Simulation summary

Within r2SCAN+rVV10, one CH4 molecule in amorphous hydrogenated silicon carbide (a-SiC:H) containing 42 at.% hydrogen (Si$_{40}$C$_{44}$H$_{60}$ model) (static geometry at the minimum-energy site of one simulation cell, centre 2.24 Å from the closest atom of the guest-free glass, closest contact H···H = 2.03 Å) (remark: the glass is a bond-switching model) is found to have a highest harmonic normal-mode frequency of the gas species with the glass network fixed of 3200 1/cm, a harmonic wavenumber ν̃ of the 2nd highest guest mode in a rigid glass matrix of 3180 1/cm, a 3rd highest harmonic vibrational wavenumber of the guest in the rigid glass of 3150 1/cm, a rigid-host harmonic frequency ω of guest mode 4 (in descending order of frequency) of 3040 1/cm, a rigid-host harmonic frequency ω of guest mode 5 (in descending order of frequency) of 1540 1/cm and a rigid-host harmonic frequency ω of guest mode 6 (in descending order of frequency) of 1530 1/cm.
Within rev-vdW-DF2//r2SCAN+rVV10, the reaction BH3(g) → BH2* + H* (dissociative adsorption) at two neighbouring atoms of a step's edge (bare C and bare C) on stepped 4H-SiC(0001) surface with bilayer steps, H-terminated except at the reaction site (2.62 nm² supercell) (remark: r2SCAN+rVV10 missed its lab check on barriers; a spin crossing wasn't calculated) is found to have an activation energy with respect to the adsorbed reactant of -0.01 eV, an E$_{TS}$ relative to separated reactants of -0.84 eV and an activation energy for the back reaction of 3.61 eV.
the aqueous conversion of [FeCl(H2O)5]⁺ (octahedral, quintet) to [FeCl(H2O)4]⁺ (trigonal bipyramidal, quintet) (balanced by liquid water) was studied in ωB97M-V/SMD//B3LYP-D4 with no outer waters (remark: not checked against measurements), where its Gibbs energy change under standard-state conditions at 25 °C equals 10.7 kJ mol⁻¹.
Be/Ti co-substituted wurtzite GaN with cation-site fractions of 12.5% Be and 12.5% Ti (zero stress, one Ga$_{36}$Be$_{6}$Ti$_{6}$N$_{48}$ special quasirandom structure (SQS), single-domain) was studied in r2SCAN+rVV10 (remark: this method missed its lab check), where its piezoelectric strain coefficient d$_{33}$ equals 4.4 pm/V, its piezoelectric strain coefficient d$_{31}$ equals -1.8 pm/V, its piezoelectric strain coefficient d$_{15}$ equals -2.1 pm/V and its d$_{33}$,f of a substrate-clamped film along the c axis equals 3.18 pm/V.
F/MoSi$_{2}$(110) (atomic adlayer, tetragonal substrate, Mo/Si termination) (supercell area of 1.25 nm²) was studied in r2SCAN+rVV10//rev-vdW-DF2 (remark: not checked against measurements; the surface itself rearranges; at best metastable in rev-vdW-DF2), where its average formation energy per adsorbate at a coverage of 11.2 nm⁻², relative to gas-phase F$_{2}$ equals -3.65 eV and its average formation energy per adsorbate at a coverage of 13.6 nm⁻², relative to gas-phase F$_{2}$ equals -3.58 eV.
Within r2SCAN+rVV10, MoO2Cl2 adsorbed on a full inhibitor layer of butylamine (bound by BuNH2 → C4H10N* + ½ H2; 5.6 per nm²) on clean TiN(100) (surface cell area 1.78 nm²) (remark: not checked against measurements; it binds more strongly between the inhibitors) is found to have an E$_{ads}$ of the molecule (negative = bound) of -0.65 eV.
Within RPBE//rev-vdW-DF2, the reaction Ru(cymene)(chd)* → Ru(cyclo[C(C(CH3)2)CHCHC(CH3)CHCH])(chd)* + H* on Ru(0001) precovered with 5.0 H per nm² (1.59 nm² cell, chd: 1,3-cyclohexadiene, cymene: p-cymene) (remark: the search may have missed a lower arrangement of the layer; any barrier to entering the layer is left out) is found to have a TS energy vs. gas-phase reactant of 1.67 eV.
Within HSE06 on r2SCAN+rVV10 geometries, a 5-layer stack of WS2 in AbA CaC AbA BcB CbC stacking (atomic planes listed from the bottom, A/B/C for anions and a/b/c for cations) (remark: not checked against measurements) is found to have a theoretical band gap of 1.66 eV.
Within r2SCAN+rVV10, wurtzite GaN with 33.3% In on the cation sublattice (film orientation (0001), -2% biaxial strain, Ga$_{32}$In$_{16}$N$_{48}$ simulation cell, one quasi-random structure) is found to have a volume per cation site of 24.45 Å3, a c/a ratio of 1.677, a mean dimensionless internal parameter, u of 0.3714 and a σ$_{∥}$ (mean in-plane stress, tensile positive) of -7.9 GPa.
the gas-phase dissociative electron attachment e⁻ + LaCl3(NHMe2) → LaCl2(NHMe2)⁻ + Cl was studied in ωB97M-V//ωB97X-D3(BJ) (remark: not checked against measurements), where its thermochemical threshold E$_{th}$(0 K) equals 5.03 eV.
An In atom (bonded to 5 O; 2.72 Å from the defect) at an O vacancy (charge +2; the missing O was bonded to 2 In and 2 Zn; nearest metals Zn at 2.0 Å, Zn at 2.4 Å, In at 2.4 Å, In at 2.7 Å and Zn at 3.0 Å) in a-In–Ga–Zn–O with cation ratio In:Ga:Zn = 5:1:6 was studied in r2SCAN (remark: such values missed their lab check, which had only other elements; a learned potential made the glass), where its ¹¹⁵In NMR quadrupolar coupling parameter C_Q equals 331 MHz and its electric-field-gradient (EFG) asymmetry η equals 0.89.
Within DD-r2SCAN, a Cu dopant on a Si site (CuSi) in alpha-quartz SiO$_{2}$ [No. 154] (most stable configuration of each charge state) (remark: the supercell may bias an open shell's anisotropy; not checked against measurements) is found to have a gradient of formation energy against tensile biaxial strain, (001) plane, charge -2, p-type limit (E$_{F}$ at VBM) of -69 meV/%, a dE_f/dε for uniaxial stress ∥ [100] (ε > 0 in tension, q = -2, E$_{F}$ = E$_{VBM}$, min. over orientations) of -44 meV/% and a maximum strain derivative of the defect formation energy over orientations, uniaxial tension along [100], charge state -2, Fermi level at the VBM of -6 meV/%.
the aqueous reaction Si(CH3)3(NHSi(OH)3) + H2O → Si(CH3)3(NH2) + Si(OH)4 (undissociated molecules at 1 mol/L in pure water, no explicit solvent) was studied in ωB97M-V/SMD//B3LYP-D4 (remark: checked against only a few measurements), where its Gibbs free energy of reaction at 25 °C equals -35.2 kJ mol⁻¹ and its reaction electronic energy equals -17.3 kJ mol⁻¹.
Within ωB97M-V//ωB97X-D3(BJ), gaseous NbH⁻ (quartet, anion of: niobium monohydride) (remark: a ground state's spin is unsure) is found to have a ΔE$_{elec}$(sextet − quartet) of 0.14 eV.
The reaction aniline → C6H6N* + H* (by C-H scission, on the surface's metal atoms) on bare tetragonal W2N(001), of the β-Mo2N type (surface cell area 1.46 nm²) was studied in r2SCAN+rVV10 (remark: the slab has a lower form), where its C–H separation at the saddle point for the bond that breaks equals 1.54 Å, its lower limit on the imaginary-mode wavenumber at the TS equals 908 1/cm and its zero-point correction to the TS energy referenced to the separated reactants equals -0.15 eV.
Within r2SCAN+rVV10, Gd- and Ta-codoped o-HfO$_{2}$ (Pca2₁), Gd at 6.25% and Ta at 6.25% of the cation sublattice (stress-free, one Hf$_{28}$Gd$_{2}$Ta$_{2}$O$_{64}$ SQS, monodomain, 1 = long axis, 3 = polarization direction with fluorite as the nonpolar reference) (remark: not checked against measurements) is found to have a C$_{44}$ of 95 GPa, a C$_{55}$ of 95 GPa and a C$_{66}$ of 136 GPa.
gaseous In(hmds)⁻ (doublet, anion of: (bis(trimethylsilyl)amido)indium) was studied in ωB97X-D3(BJ), where its q$_{Hirshfeld}$(In) equals -0.29 e, its Hirshfeld charge on the bis(trimethylsilyl)amido ligand equals -0.71 e, its integrated spin density on the In atom (Hirshfeld partitioning) equals 0.83 and its Hirshfeld spin population on the bis(trimethylsilyl)amido ligand equals 0.17.
A Zn atom (bonded to 4 O; 3.95 Å from the defect) at an O vacancy (charge 0; the missing O was bonded to 1 In, 1 Ga and 1 Zn; nearest metals Ga at 1.6 Å, Zn at 1.6 Å, In at 2.0 Å, In at 3.5 Å and Ga at 3.6 Å) in a-In–Ga–Zn–O with cation ratio In:Ga:Zn = 2:1:2 was studied in LAK on r2SCAN geometries (remark: such values missed their lab check; a learned potential made the glass), where its ⁶⁷Zn NMR quadrupolar coupling parameter C_Q equals 31.5 MHz.
an Mg_Hf + V_O complex at the (010)-plane 180° domain wall in Pca2₁ orthorhombic Hf$_{0.5}$Zr$_{0.5}$O$_{2}$ (with the tetragonal pattern reversed and the polar layers in register, which is locally Pbca, cations ordered in planes that alternate along c, charge 0, defect at (0, 0, 0) and (0.25, -0.25, 0.25) of the non-polar parent's cell, 3-fold O site, one defect per 53 Å² of wall) was studied in r2SCAN+rVV10, where its shortest bond length of Mg at its most favorable position at the domain wall equals 1.98 Å, its Mg Bader charge at the energetically favored wall site equals 1.77 e, its shortest Mg bond length in the preferred domain equals 1.98 Å and its Bader charge of Mg in its preferred domain equals 1.77 e.
Within RPBE on rescaled r2SCAN geometries, a free-standing 0.57 nm diameter [111] nanowire of Nb [No. 229] (4 atoms in one repeat length) is found to have an electronic density of states at the Fermi energy, N(E$_{F}$) of 1.19 states/(eV atom).
Within HSE06, Nb_Mo–V_S complex in free-standing monolayer 2H-MoS$_{2}$ (remark: such sites, shapes and spins missed their lab check) is found to have a d$_{NN}$(Nb–S), q = +1 of 2.38 Å, a Bader charge on Nb (q = +1) of 1.62 e, a total magnetic moment (spin only) in charge state 0 of 1 μ_B, a d$_{NN}$(Nb–S), q = 0 of 2.40 Å, a Bader charge on Nb (q = 0) of 1.61 e and a total magnetic moment (spin only) in charge state -1 of 0.0 μ_B.
Interstitial Al in zinc-blende GaP [F-43m] (in the lowest form on its migration path) was studied in r2SCAN (remark: a rival form or path lies close; not checked against measurements), where its relaxation volume at charge +1, Fermi level at the top of the valence band equals 19.0 Å3 and its relaxation volume for q = +1, E$_{F}$ at the CBM equals 15.9 Å3.
the gas-phase dissociation Ta(SiMe3)F4 → Ta(SiMe3)F3 + F was studied in PBE0-D3(BJ)//ωB97X-D3(BJ) (remark: not checked against measurements), where its ΔE$_{diss}$(0 K) equals 5.97 eV.
Within LAK on r2SCAN+rVV10 geometries, 2H-MoS2 (P63/mmc) with As on 1% of the S sites (3.7×10²⁰ cm⁻³) (bulk layered crystal, periodic array of neutral dopants, at the undoped r2SCAN+rVV10 lattice, no spin-orbit coupling) (remark: not checked against measurements) is found to have a rigid-band Fermi energy measured downward from the valence band edge of the dopant-free host at matched hole density of 0.243 eV and a DOS at the Fermi level in the rigid-band approximation (undoped host, same hole density) of 2.3e+21 per eV per cm³.
Within HSE06 on r2SCAN geometries, the intrinsic stacking fault on (111) in InSb [No. 216] (2% biaxial compressive strain in the plane, periodic repeat of 54 Å) (remark: not checked against measurements) is found to have a theoretical band gap of the perfect crystal of 0.346 eV.
Within r2SCAN on HSE06 geometries, interstitial Mo in monoclinic HfO2 [P21/c] (charge +1, spin 1/2, about C1 symmetry) is found to have a combined contribution of all hafnium atoms to the net spin magnetisation of 0.03 electrons, a combined contribution of all molybdenum atoms to the net spin magnetisation of 0.78 electrons and a combined contribution of all oxygen atoms to the net spin magnetisation of 0.19 electrons.
Within r2SCAN, polar orthorhombic (Pca21) Hf0.5Zr0.5O2 with Sc on 6.25% of the cation sites and compensating vacancies on 1.56% of the O sites ((001) film at -3% biaxial strain, one quasi-random Hf15Zr15Sc2O63 cell, single domain, axis 1 the long one and 3 along the polarization as counted from fluorite) (remark: not checked against measurements; functionals disagree widely) is found to have a d33,f (clamped film, out-of-plane) of -0.34 pm/V.
An O vacancy (charge +1; the missing O was bonded to 1 In, 1 Ga and 1 Zn; nearest metals Ga at 1.7 Å, Zn at 1.9 Å, In at 2.1 Å, In at 3.2 Å and Ga at 3.3 Å) in a-In–Ga–Zn–O with cation ratio In:Ga:Zn = 4:2:3 was studied in LAK on r2SCAN geometries (remark: not checked against measurements; a learned potential made the glass; this form is never the stable one in HSE06), where its root-mean-square width of the entire electron spin resonance spectrum arising from indium, gallium and hydrogen hyperfine interactions equals 93.0 mT, its square root of the second central moment of the full EPR spectrum due to In, Ga and H hyperfine interactions without the nucleus contributing most equals 7.5 mT and its participation ratio (PR) of the spin density as a fraction of a roughly 170-atom cell equals 0.039.
An F atom (in F4Hf; bonded to Hf; one of 3 alike) of reacted HfF4 (turned into ClF4Hf (with Cl from the slab, on Si)) on Cl-covered Si(100)-p(2×1) with all dimers doubly occupied (one Cl per dimer Si) (at a coverage of 0.85/nm²) was studied in r2SCAN ΔSCF on r2SCAN+rVV10 geometries (remark: not checked against measurements; other products may be lower), where its F 1s core-level shift with respect to Hf-bound F in gaseous HfF$_{4}$ equals -2.33 eV, its F 1s binding-energy shift excluding final-state relaxation, relative to F bound to Hf in gaseous HfF$_{4}$ equals -0.59 eV and its final-state term of ΔBE(F 1s) vs. gas-phase HfF$_{4}$ (reference F bonded to Hf) equals -1.74 eV.
Within r2SCAN, substitutional N at the O site in amorphous InGaZnO$_{4}$ (charge +1, as N bonded to an O, with O bonded to Ga at 1.87 Å, Ga at 1.94 Å, and N bonded to Ga at 1.93 Å, Zn at 1.98 Å, In at 2.23 Å) (remark: a learned potential made the glass) is found to have a bond length d(O-N) of 1.535 Å, a highest local vibrational mode frequency of the defect (harmonic, frozen host) of 752 1/cm, a Bader effective charge of that O of -0.93 e and a Bader effective charge of that N of -0.87 e.
Within ωB97M-V//ωB97X-D3(BJ), the gas-phase dissociation SnH3Me → SnH2Me + H (remark: not checked against measurements) is found to have a ΔE$_{diss}$(0 K) of 3.23 eV.
Within RPBE on r2SCAN geometries, Al_Ta in a-Ru$_{37}$Ta$_{37}$N$_{26}$ (averaged over sites) (remark: not checked against measurements; a learned potential made the glass; only 2 sites gave a value) is found to have a substitution energy relative to bulk Al and bulk Ta of 0.79 eV.